Q: What does ωB97X-D3(BJ) give for the gas-phase oxidative addition Ru(CH3)Cp(CO) + HBr → RuH(CH3)CpBr(CO) (remark: a species has a lower, rearranged form)?
A: The Hirshfeld (stockholder) charge of ruthenium in the product is 0.36 e.